Calculated properties

Within r²SCAN, a neutral Te vacancy (site 3 of 3) in MgZn5S3Te3 in P3m1 (36-atom cell) is found to have an average nearest-neighbor outward relaxation at the defect site of -0.277 angstrom and a maximum host-atom displacement of 0.525 angstrom. La substituting for Ba (6-fold site) in Ba4RhO6 in I4/mmm (1 in 12) was studied in GGA-PBEsol, where its substitutional energy equals -2.3 eV.